Computed values

formula	symmetry	system	functional	remark	result
monoclinic hafnium dioxide	P2₁/c, no. 14	C_O defect, O site, CN = 3 (Hf), d_avg = 2.08 Å, M = 0 μB (q = +6), 1 μB (q = +5)	hybrid DFT (HSE06)	it has rearranged away from the named sites; one charge is never the lowest (negative U); an unsure charge correction; the host also self-traps holes; such energies were too low in their lab check	vertical emission energy if radiative (hole capture at charge +5) 0.58 eV; vertical photoionization energy (hole release from charge +6) 4.41 eV
quartz (silicon dioxide)	P3₂21, no. 154	Sc_Si defect, spin state with total moment 1 μB for defect charge 0 and 0 μB for defect charge -1	DFT (r2SCAN)	such energies were too low in their lab check	vertical emission energy if radiative (electron capture at charge 0) 5.11 eV; vertical photoionization energy (electron release from charge -1) 6.28 eV; vertical emission energy if radiative (hole capture at charge -1) 0.32 eV; vertical photoionization energy (hole release from charge 0) 1.49 eV
gallium(III) nitride	-	Hg_Ga defect, spin state with total moment 2 μB for defect charge +1 and 1 μB for defect charge 0	DFT (r2SCAN)	one charge would lose its carrier to a band; such energies were too low in their lab check	vertical emission energy if radiative (electron capture at charge +1) 2.18 eV; vertical photoionization energy (hole release from charge +1) 0.19 eV
4H-carborundum	-	Mg_Si defect, Si_k site, net magnetic moment 1 μB when the charge is -1 and 0 μB when it is -2	HISS	such values missed their lab check	vertical emission energy if radiative (electron capture at charge -1) 1.75 eV; vertical photoionization energy (electron release from charge -2) 2.71 eV; vertical emission energy if radiative (hole capture at charge -2) 0.97 eV; vertical photoionization energy (hole release from charge -1) 1.94 eV
zincblende SiGe	-	B_Ge-V_Si complex, atomically ordered alloy, net magnetization 1 μB/cell (q = 0), 2 μB/cell (q = -1)	HISS	the spin is unsure; such values missed their lab check	vertical emission energy if radiative (electron capture at charge 0) 0.61 eV; vertical photoionization energy (electron release from charge -1) 0.91 eV; vertical emission energy if radiative (hole capture at charge -1) 0.45 eV; vertical photoionization energy (hole release from charge 0) 0.74 eV
C	Fd-3m	Ge on C's site next to a vacancy of C, net spin 2 μB at charge 0 and 1 μB at charge -1	HISS	such values missed their lab check	vertical emission energy if radiative (electron capture at charge 0) 3.59 eV; vertical photoionization energy (electron release from charge -1) 3.89 eV; vertical emission energy if radiative (hole capture at charge -1) 2.13 eV; vertical photoionization energy (hole release from charge 0) 2.43 eV
β-Si3N4	P63/m	N on Si's site, net spin 1 μB at charge -2 and 0 μB at charge -3	HISS	such values missed their lab check	vertical emission energy if radiative (electron capture at charge -2) 0.32 eV; vertical photoionization energy (electron release from charge -3) 4.35 eV; vertical emission energy if radiative (hole capture at charge -3) 2.28 eV; vertical photoionization energy (hole release from charge -2) 6.31 eV
alpha-Al2O3	R-3c	Br on O's site, net spin 1 μB at charge +2 and 0 μB at charge +1, in a metastable form at charge +2	DD-r2SCAN	one charge is never the lowest (negative U); such values missed their lab check	vertical emission energy if radiative (electron capture at charge +2) 6.46 eV; vertical photoionization energy (hole release from charge +2) 3.69 eV
wurtzite AlN	P63mc	Be on Al's site next to a vacancy of Al, net spin 1 μB at charge +1 and 0 μB at charge 0, in a metastable form at charge 0	hybrid DFT (HSE06)	the same atoms are lower as another defect; such energies were too low in their lab check	vertical emission energy if radiative (electron capture at charge +1) 3.22 eV; vertical photoionization energy (electron release from charge 0) 4.71 eV; vertical emission energy if radiative (hole capture at charge 0) 0.88 eV; vertical photoionization energy (hole release from charge +1) 2.37 eV
beta-gallia	-	Ag_Ga defect, Ga site, CN = 6 (O), d_avg = 2.00 Å, M = 1 μB (q = +1), 2 μB (q = 0)	DFT (r2SCAN)	such energies were too low in their lab check	vertical emission energy if radiative (electron capture at charge +1) 1.66 eV
elemental silicon	-	N_Si-V_Si complex, spin state with total moment 1 μB for defect charge 0 and 0 μB for defect charge -1	hybrid DFT (HSE06)	the spin is unsure; such energies were too low in their lab check	vertical emission energy if radiative (electron capture at charge 0) 0.08 eV; vertical photoionization energy (electron release from charge -1) 0.63 eV; vertical emission energy if radiative (hole capture at charge -1) 0.51 eV; vertical photoionization energy (hole release from charge 0) 1.06 eV
Si2N2O	Cmc21	vacancy of Si, net spin 1 μB at charge -1 and 0 μB at charge -2, in a metastable form at charge -1	DFT (r2SCAN)	one charge is never the lowest (negative U); such energies were too low in their lab check	vertical emission energy if radiative (electron capture at charge -1) 2.95 eV; vertical photoionization energy (electron release from charge -2) 4.61 eV; vertical emission energy if radiative (hole capture at charge -2) 1.02 eV; vertical photoionization energy (hole release from charge -1) 2.68 eV
gallium(III) arsenide	-	Mn_Ga defect, spin state with total moment 4 μB for defect charge 0 and 5 μB for defect charge -1	DD-r2SCAN	depends on the cell's size; such values missed their lab check	vertical emission energy if radiative (electron capture at charge 0) 1.10 eV; vertical photoionization energy (electron release from charge -1) 1.19 eV; vertical emission energy if radiative (hole capture at charge -1) 0.16 eV; vertical photoionization energy (hole release from charge 0) 0.25 eV
monoclinic ZrO2	P21/c	Rh on Zr's site, net spin 0 μB at charge -1 and 1 μB at charge -2	HISS	one charge is never the lowest (negative U); such values missed their lab check	vertical emission energy if radiative (electron capture at charge -1) 0.25 eV; vertical photoionization energy (electron release from charge -2) 3.15 eV